As5Ga3In3P [Pmm2] by r²SCAN => lowest optical-branch frequency at the BZ center (negative for an imaginary mode) 48.26 cm⁻¹
Au4Mg2Ni [I4/mmm] by HSE06 => volume 17 Å3/atom